Simulation summary

RaLiPo$_2$ (P4/nmm, No. 129)
functional: r²SCAN+rVV10
states at Fermi level with spin-orbit coupling: 0.10 per eV per atom

AuPdSc (Cmcm, No. 63)
functional: r2SCAN
states at Fermi level with spin-orbit coupling: 0.54 per eV per atom

Pt$_3$Pd$_4$Zr (Immm, No. 71)
functional: r2SCAN
states at Fermi level with spin-orbit coupling: 0.68 per eV per atom

Hf3MnFe8 (R3m)
functional: r2SCAN
states at Fermi level with spin-orbit coupling: 0.36 per eV per atom
cohesive energy with spin-orbit coupling: 5.05 eV/atom

BiPtSr (P$\bar{6}$m2, No. 187)
functional: r²SCAN+rVV10
states at Fermi level with spin-orbit coupling: 0.44 per eV per atom

WTa$_5$ (P4/mmm, No. 123)
functional: r2SCAN
states at Fermi level with spin-orbit coupling: 1.04 per eV per atom
cohesive energy with spin-orbit coupling: 7.56 eV/atom

IrYbSb (Pnma, No. 62)
functional: r2SCAN
states at Fermi level with spin-orbit coupling: 2.21 per eV per atom

Zn$_2$AuLa$_5$ (I4/mcm, No. 140)
functional: r2SCAN
states at Fermi level with spin-orbit coupling: 1.07 per eV per atom